DFT results

- GaRhZr4 [I422]: r²SCAN width of the energy range where the principal components of Re ε differ in sign 0.00 eV, interband ε_2 averaged over 800–2500 nm 60
- AlMg4Y5 [P4/mmm]: r²SCAN width of the energy range where the principal components of Re ε differ in sign 0.00 eV, interband ε_2 averaged over 800–2500 nm 25